First-principles data

MnNi5 (Amm2)
functional: r2SCAN meta-GGA
net moment: 1.20 μB/atom

rhombohedral K4ScPu3O8 (R-3m)
functional: r2SCAN meta-GGA
net moment: 0.94 μB/atom

AcGeMoO6 (P312)
functional: r2SCAN+U
net moment: 0.00 μB/atom

ScVRh4Ga2 (P4/mmm)
functional: r2SCAN meta-GGA
net moment: 0.24 μB/atom

orthorhombic ZrTi2Rh (Immm)
functional: r2SCAN meta-GGA
net moment: 0.00 μB/atom

monoclinic K2(AsF6)F2 (C2/m)
functional: r2SCAN meta-GGA
net moment: 0.09 μB/atom

K3Fe(SO4)3 (R-3)
functional: r2SCAN+U
net moment: 0.00 μB/atom

tetragonal EuAmV2O8 (I-4m2)
functional: r2SCAN meta-GGA
net moment: 1.00 μB/atom